At the r2SCAN, static, by perturbation theory level, MoZrPbO₆ in R3m shows a static second-harmonic d coefficient for like polarizations in the most favorable direction of 22.22 pm/V and a zero-frequency second-order non-linear optical coefficient d of the powder of 15.30 pm/V.